Calculated properties

r2SCAN with a full core hole run on amorphous 3:1:1 indium-gallium-zinc oxide, O atom (of those within 4 Å) whose 1s level changes most at an O vacancy (charge +2) (remark: such values missed their lab check; a learned potential made the glass; some sites aren't minima in HSE06; some sites include a lasting rearrangement of the glass) finished: O K-edge XAS onset energy averaged over 16 sites (at a cross section of 0.25 Mb, broadened by 1 eV, aligned to the experimental ZnO peak) = 531.73 eV, minimum O K-edge absorption onset over 16 sites (cross-section threshold 0.25 Mb, 1 eV broadening, calibrated to the measured ZnO peak) = 530.88 eV, maximum O K-edge absorption onset over 16 sites (cross-section threshold 0.25 Mb, 1 eV broadening, calibrated to the measured ZnO peak) = 532.68 eV, O K-edge NEXAFS onset scatter (1σ, N = 16 sites) = 0.52 eV, site-averaged oxygen K-edge X-ray absorption onset for the 3 atoms bound to 2 indium and 1 gallium (taken at 0.25 Mb after 1 eV broadening and calibration to the experimental peak of ZnO) = 531.52 eV, 3-site average of the K-shell photoabsorption threshold Eth of O in 3-fold In coordination (0.25 Mb crossing, 1 eV smearing, calibrated to the experimental ZnO peak position) = 531.23 eV
r²SCAN run on O-deficient site (V_O) with 2 H added, close to the a-Al₂O₃/a-InGa₃Zn₂O₈ interface, 1.2 Å deep in a-Al₂O₃, measured from interface 1 (remark: one site in one model; a nearby site is lower; a lower state of another sort isn't counted; includes a wider rearrangement of the stack; a lower structure may be missing; not checked against measurements) finished: −ΔE for the capture of 2 free H atoms, with q = +2 before and after capture = 5.39 eV, E_bind(2 H) referenced to free atoms, positive for binding, at EF = EC of a-InGa₃Zn₂O₈ = 5.39 eV
rev-vdW-DF2 run on Br atom adsorbed on Mo(110) at a Br precoverage of 3.6 nm⁻², supercell area of 1.12 nm² (remark: this method missed its lab check on clean surfaces) finished: surface binding energy of the adsorbate, Eb (negative if bound) = -3.86 eV, adsorption energy penalty vs. the clean surface (positive = weaker binding) = 0.19 eV
B3LYP-D4/C-PCM run on the second intermediate in the aqueous cleavage of the Si-O bond of Si(OH)F2-OSiH3 (a cluster model of SiO2) by water (helped by H3PO4), 3 further explicit waters, etchant at 1 mol/L, associative path; at this point: adduct finished: Si–O distance to the leaving group = 1.748 Å
r2SCAN+rVV10 run on a free-standing (100) film of 6 cation layers cut from antipolar orthorhombic (Pbca) HfO2, indexed on a 10.0 × 5.2 × 5.0 Å cell, with 2 H2O taken up on each face per 26 Å² cell (remark: not checked against measurements; sensitive to the arrangement of H; the k-mesh can miss a band edge) finished: two-surface average ionization energy (IE) = 7.27 eV, electron affinity averaged over both surfaces = 2.34 eV, calculated bandgap (counting any surface states) = 4.9 eV
optB88-vdW//rev-vdW-DF2 run on splitting of adsorbed SiHI₂ into adsorbed SiHI and one iodine adatom on the silicon-terminated (210) face of TiSi (axis lengths b < c < a) (remark: not checked against measurements; a bond is so stretched that an adsorbate may be little more than its pieces) finished: reaction energy at infinite separation of the adsorbed species = 0.00 eV
LAK on r2SCAN geometries run on indium zinc oxide (amorphous, 1 In per 2 Zn), In atom (neighbours O at 2.07, 2.14, 2.16, 2.17 and 2.22 Å; nearest metal Zn at 2.86 Å; 2.66 Å from the defect) at interstitial H (charge +1; as a hydroxyl; nearest metals Zn at 2.4 Å, Zn at 2.6 Å, Zn at 2.6 Å, In at 2.7 Å and In at 2.8 Å) (remark: such values missed their lab check, which had only other elements; a learned potential made the glass) finished: ¹¹⁵In quadrupole coupling C_Q (eQV_zz/h) = 158 MHz, asymmetry ηQ of the quadrupole coupling tensor = 0.72
r²SCAN run on InGaZnO₄ in P2/m, no. 10, Si_Ga-Oᵢ associate, Ga and Zn ordered in rows, charge -1, C1 symmetry, local vibrational mode: the 3rd highest of 4 (remark: its lab check passed, but had no case like this) finished: vibrational frequency in the harmonic approximation = 792 cm⁻¹, ω_harm (defect ²⁸Si → ³⁰Si) = 787 cm⁻¹, harmonic LVM frequency with the defect's ¹⁶O replaced by ¹⁸O = 787 cm⁻¹, harmonic vibrational frequency with ¹⁸O substituted for ¹⁶O at an O site 1.70 Å from the defect Si atom = 773 cm⁻¹
r²SCAN run on 4H-SiC in P6₃mc, no. 186, Nᵢ-Oᵢ associate, 4H polytype, charge -1, Cs symmetry, local vibrational mode: the 5th highest of 5, in a phonon gap (remark: its lab check passed, but had no case like this) finished: Δω_harm (¹⁴N → ¹⁵N at the defect N) = -2.0 cm⁻¹, harmonic ¹⁶O → ¹⁸O isotope shift for the defect O atom = -2.3 cm⁻¹
optB88-vdW//rev-vdW-DF2 run on SiH₃SiHSiH₃ adsorbed on Ru/Si-terminated CsCl-type RuSi(110) (remark: the same calculation in rev-vdW-DF2 missed its lab check; a bond is so stretched that an adsorbate may be little more than its pieces; some starts fell apart, so it may be short-lived) finished: formation energy with SiH₄(g) and H₂(g) as reference states = -2.60 eV
r2SCAN + Boltzmann transport with a constant mean free path run on BaSi in Cmcm, no. 63, r2SCAN-relaxed structure, c < a < b (remark: this method missed its lab check; the mean Hall coefficient's sign depends on the scattering that is assumed; the bands' parts of the mean Hall coefficient nearly cancel, so unequal scattering could change even its sign; so anisotropic that a polycrystal's value can lie far from the mean) finished: ordinary RH (B ∥ a, B → 0, 295 K) = -38.3 ×10⁻¹⁰ m³/C, low-field ordinary Hall constant at 295 K for a field applied along the b direction (positive if hole-like) = 45.8 ×10⁻¹⁰ m³/C, low-field ordinary Hall coeff. (295 K, B ∥ c, n-type negative) = -48.9 ×10⁻¹⁰ m³/C, ordinary Hall coefficient R0 in the weak-field limit at 295 K, averaged over directions (negative for electron-like carriers) = -13.8 ×10⁻¹⁰ m³/C
RPBE//rev-vdW-DF2 run on surface reaction CH₃N(CH₂)CH₃(a) → N(CH₃)₂(a) + CH₂(a) over Al-terminated TiAl(110) (γ phase) (remark: not checked against measurements) finished: reaction energy at infinite separation of the adsorbed species = -0.51 eV
vdW-DF2 run on C₂H₄ on the 0.25 ML hcp-O (2×2) precovered Ru(0001) surface, 0.99 intact molecules per nm² (remark: not checked against measurements) finished: adsorption energy, negative when adsorption is favourable = -0.60 eV
harmonic transition-state theory on optB88-vdW//rev-vdW-DF2 run on Langmuir–Hinshelwood step Mo(OH)* + H* → Mo* + H₂O* on Si-terminated tetragonal MoSi₂(112) (remark: the same calculation in rev-vdW-DF2 missed its lab check on barriers; the saddle is only one stage's, and another may be higher; DFT didn't follow the whole path) finished: log10 of the forward reaction rate per site in s⁻¹ at unit coverages and 200 °C = -5.9, log10 of the forward reaction rate per site in s⁻¹ at unit coverages and 300 °C = -2.7, log10 of the forward reaction rate per site in s⁻¹ at unit coverages and 400 °C = -0.4, log₁₀(k_−1/s⁻¹), reverse step, per site with θ = 1 for each reacting adsorbate, T = 300 °C = 12.9
r²SCAN run on indium gallium oxide (amorphous, 1 In per 2 Ga), Ga atom (neighbours O at 1.83, 1.84 and 1.90 Å; H at 1.79 Å; nearest metal Ga at 2.97 Å; 1.79 Å from the defect) with the most spin in its sphere at an O vacancy holding two H (charge +1; as H2; the missing O was bonded to 4 Ga; nearest metals Ga at 1.9 Å, Ga at 2.2 Å, Ga at 2.3 Å, Ga at 2.3 Å and Ga at 3.3 Å) (remark: a learned potential made the glass; this form is never the stable one in HSE06) finished: site-projected s spin magnetisation (PAW sphere) = 0.092 electrons, p spin population ρp inside the atom's PAW sphere = 0.099 electrons, nd↑ − nd↓ in the atom's PAW sphere = 0.009 electrons
RPBE-D3//r2SCAN+rVV10 run on atomic O adsorbed on fluorinated monoclinic ZrO2(001), with 7.5 bridging F per nm², coverage 0.93 per nm² (remark: not checked against measurements) finished: adsorption energy, negative when adsorption is favourable = -1.85 eV, E(adsorbate/surface) − E(surface) − ½E(O₂) = 1.05 eV